Computed values

According to r2SCAN, NaSbSe₂ (R-3m) has a calculated smallest direct gap of 1.169 eV. Experimentally, NaSbSe2 (Fm-3m) has a band gap of 1.3 eV (298 K, approximate).